Relaxed structures from a DFT study of N on O's site next to Sc on Zr's site in ZrO2 (P21/c); on the O site with 4 Zr at a mean 2.21 Å

They can include metastable forms, forms that only their symmetry keeps from distorting, and reference structures, such as a clean host or a free molecule. Many lattices were held, and may come from another functional. Learned potentials proposed many of the starting structures, and made any amorphous part.

A supercell with the defect (1 N, 95 O, 1 Sc and 47 Zr atoms, charge -1, net moment 1 μB), relaxed in HSE06:
144
Lattice="-4.2917 -10.4497 -5.2508 4.2917 -10.4497 5.2508 -11.1685 5.2249 5.2802" pbc="T T T"
Zr -3.382 -10.224 -3.723
O -4.948 -9.104 -2.746
O -4.494 -11.797 -2.498
O -4.488 -6.567 -2.497
O -2.614 -14.769 -1.837
O -7.769 -9.582 -1.827
O -2.621 -9.546 -1.827
O -2.613 -4.326 -1.833
Zr -6.065 -10.672 -1.521
Zr -6.062 -5.454 -1.517
Zr -3.817 -13.288 -1.09
Zr -3.815 -8.057 -1.092
Zr -8.991 -8.04 -1.111
O -2.106 -17.391 -0.791
O -7.249 -12.175 -0.79
O -2.112 -12.163 -0.776
O -7.211 -6.982 -0.813
O -12.368 -6.931 -0.75
O -2.1 -6.935 -0.788
O -0.232 -19.627 -0.125
O -5.38 -14.411 -0.118
O -0.229 -14.402 -0.123
O -10.534 -9.229 -0.108
O -5.372 -9.188 -0.115
O -0.231 -9.179 -0.114
O -10.526 -3.971 -0.091
O -5.375 -3.958 -0.115
O -0.221 -3.948 -0.133
O -4.925 -11.724 0.138
O -4.918 -6.493 0.138
N -9.952 -6.574 0.241
O -3.052 -13.964 0.801
O -8.207 -8.729 0.806
O -3.047 -8.732 0.801
O -13.36 -3.509 0.816
O -8.19 -3.498 0.804
O -3.044 -3.512 0.797
Zr -1.339 -18.06 1.104
Zr -6.491 -12.839 1.115
Zr -1.347 -12.844 1.112
Zr -11.647 -7.599 1.134
Zr -6.504 -7.612 1.107
Zr -1.339 -7.614 1.106
Zr -11.644 -2.4 1.117
Zr -6.49 -2.386 1.11
Zr -1.328 -2.394 1.097
Zr 0.912 -15.454 1.526
Zr -9.402 -10.224 1.533
Zr -4.25 -10.228 1.537
Zr 0.904 -10.228 1.533
Zr -9.404 -4.963 1.549
Zr -4.246 -5.004 1.536
Zr 0.909 -4.997 1.519
Zr -4.24 0.221 1.538
Zr -4.264 -15.461 1.553
O -2.528 -16.564 1.835
O -7.687 -11.344 1.845
O -2.536 -11.344 1.842
O -2.532 -6.12 1.839
O -7.688 -0.9 1.847
O -2.526 -0.899 1.826
O -12.856 -6.124 1.888
O -7.674 -6.11 1.853
O -5.795 -14.301 2.502
O -0.65 -14.332 2.507
O -10.96 -9.113 2.531
O -5.813 -9.1 2.512
O -0.661 -9.106 2.509
O -10.977 -3.869 2.546
O -5.807 -3.879 2.515
O -0.655 -3.884 2.503
O -5.815 1.34 2.51
O -5.357 -17.012 2.757
O -10.514 -11.793 2.771
O -5.358 -11.78 2.769
O -0.21 -11.794 2.762
O -10.517 -6.566 2.81
O -5.349 -6.565 2.765
O -0.204 -6.57 2.756
O -10.507 -1.34 2.774
O -5.354 -1.343 2.763
O -3.472 -14.781 3.433
O -8.677 -14.744 3.401
O -3.483 -9.552 3.427
O 1.664 -9.561 3.427
O -8.631 -9.549 3.433
O -3.478 -4.333 3.427
O -8.624 0.899 3.428
O -8.626 -4.313 3.463
Sc -6.986 -15.832 3.654
Zr -6.926 -10.672 3.742
Zr -1.776 -10.674 3.741
Zr -1.77 -5.451 3.736
Zr -6.925 -5.45 3.743
Zr -6.917 -0.227 3.747
Zr -12.077 -10.67 3.753
Zr -12.081 -5.449 3.766
Zr -12.067 -0.213 3.751
Zr -9.834 -13.288 4.166
Zr -4.693 -13.305 4.166
Zr 0.479 -13.286 4.157
Zr -9.831 -8.062 4.176
Zr -4.676 -8.057 4.164
Zr 0.471 -8.062 4.16
Zr -9.834 -2.831 4.184
Zr -4.674 -2.836 4.165
Zr -9.776 2.413 4.179
O -8.123 -12.161 4.481
O -2.968 -12.165 4.468
O 2.19 -12.168 4.459
O -8.124 -6.939 4.484
O -2.96 -6.949 4.461
O -8.125 -1.709 4.488
O -6.243 -9.184 5.141
O -1.086 -9.186 5.137
O -6.243 -3.96 5.144
O -10.948 -11.711 5.406
O -5.791 -11.724 5.394
O -0.631 -11.723 5.386
O -10.949 -6.495 5.42
O -5.796 -6.502 5.388
O -0.637 -6.497 5.385
O -10.942 -1.265 5.406
O -5.782 -1.293 5.395
O -10.936 3.962 5.403
O -3.908 -3.506 6.046
O -9.061 -8.739 6.068
O -3.913 -8.737 6.055
O 1.242 -8.729 6.053
O -9.076 -3.504 6.079
O -9.068 1.702 6.054
Zr -7.351 -7.616 6.377
Zr -2.21 -7.597 6.383
Zr -7.357 -2.391 6.377
Zr -5.105 -10.228 6.792
Zr -5.112 -4.997 6.792
O -8.547 -11.348 7.111
O -8.555 -6.127 7.114
O -3.424 -6.12 7.059
O -8.553 -0.897 7.115
O -6.664 -9.104 7.77
O -6.712 -3.88 7.77
O -6.22 -6.561 8.023
Zr -7.783 -5.447 9.004
